{"compound": "first transition state in the aqueous cleavage of the Si-F bond of Si(OH)2F-F by water (helped by HF)", "system": "3 further explicit waters, etchant at 1 mol/L, associative path; at this point: Si-O forms and H transfer", "method": "ωB97M-V/SMD//B3LYP-D4", "Wiberg bond index (WBI) for the Si-F bond to the departing group": 0.59, "intrinsic atomic orbital partial charge on the central silicon atom [e]": 2.03, "charge of the departing F atom in the intrinsic atomic orbital basis [e]": -0.61, "Wiberg bond index of the forming Si–O bond": 0.14}
{"compound": "atomic Cl adsorbed on amorphous SiO2 with 4.1 F per nm²", "system": "adsorbate density 0.69 nm^-2", "method": "rev-vdW-DF2//r²SCAN+rVV10", "remark": "not checked against measurements; one small patch, and a learned potential made the glass; the surface is metastable, as it has a lower form", "E_ad (negative values indicate attraction to the surface) [eV]": -0.40, "adsorption energy referenced to half a gas-phase Cl2 molecule [eV]": 1.01}
{"compound": "the gas-phase dissociation IrCl(CO)3 → IrCl(CO)2 + CO", "method": "PBE0-D3(BJ)//ωB97X-D3(BJ)", "remark": "not checked against measurements", "bond dissociation energy at 0 K [eV]": 1.56}
{"compound": "gas-phase dissociative electron attachment e⁻ + SiCl3(NHMe) → SiCl2(NHMe) + Cl⁻", "method": "r²SCAN-D4//ωB97X-D3(BJ)", "remark": "not checked against measurements", "thermochemical onset at 0 K [eV]": 1.04}
{"compound": "splitting of surface-bound MoO2(NH3)Br into surface-bound MoO2(NH3) and one bromine adatom on the (001) face of beta-Mo2N terminated by molybdenum and nitrogen", "method": "r²SCAN+rVV10//rev-vdW-DF2", "remark": "the same calculation in rev-vdW-DF2 missed its lab check; the barrier may be too low, as DFT didn't follow the whole path", "E_a from the adsorbed reactant [eV]": 0.35}
{"compound": "gaseous Mo(NtBu)(OH)⁻", "system": "anion of: (tert-butylimido)(hydroxo)molybdenum", "method": "ωB97M-V//ωB97X-D3(BJ)", "multiplicity of the electronic ground state": 3}
{"compound": "clean (-111) face of HfO2 in the monoclinic phase", "system": "C atom (in C2H6N; bonded to 3 H and N; one of 2 alike) of the adsorbed product of the step Hf(NMe2)4 → Hf(NMe2)3* + NMe2*, 0.76 nm⁻² coverage", "method": "r²SCAN+rVV10", "remark": "the product may have lower forms", "shortest C-H bond distance [Å]": 1.09, "longest C–H bond [Å]": 1.10, "length of the C–N bond [Å]": 1.45, "Δz above the uppermost heavy atom of the adsorbate-free surface [Å]": 2.1}
{"compound": "gas-phase dissociation BMe(OMe) → B(OMe) + CH3", "method": "B2GP-PLYP-D3(BJ)//ωB97X-D3(BJ)", "remark": "not checked against measurements", "bond dissociation energy at 0 K [eV]": 2.39}